crystal & system & functional & remark & result \\
\hline
thermal ALD cycle Ni(Me-amd)2 → SiHCl3 → H2 for NiSi2 on the Si-terminated (111) face of NiSi2 & doses: 10 Pa for 2 s then 100 Pa for 10 s then 100 Pa for 10 s, with 5 s purges, Me-amd: N,N'-dimethylacetamidinate & a mean-field microkinetic model on RPBE//rev-vdW-DF2 (worse than guessing on published processes) & this model missed its lab check; growth from the precursor alone may be false; the precursor already loosens a ligand as it lands; the model has no sink for the precursor's carbon, so any that stays limits growth; saturation is unsure, as dense layers rebuild the surface; no growth of NiSi2, with solid Si3N4 favoured; that may be false, as this functional puts deposition too far uphill & net Ni growth per cycle at 100 °C 0.00 atoms/nm²; net Si growth per cycle at 100 °C 0.00 atoms/nm² \\
thermal ALD of NiSi on Ni/Si-terminated NiSi(111) from Ni(CH2CHCH2)Cp, then Si2H6 & doses: 10 Pa for 2 s then 100 Pa for 10 s, with 5 s purges & a mean-field microkinetic model on RPBE//rev-vdW-DF2 (worse than guessing on published processes) & this model missed its lab check; the model has no sink for the precursor's carbon, so any that stays limits growth; no growth of NiSi, with solid C favoured; that may be false, as this functional puts deposition too far uphill; not yet steady & net Ni growth per cycle at 200 °C 0.036 atoms/nm²; net Si growth per cycle at 200 °C 0.042 atoms/nm²; net Ni growth per cycle at 300 °C 0.069 atoms/nm²; net Si growth per cycle at 300 °C 0.15 atoms/nm² \\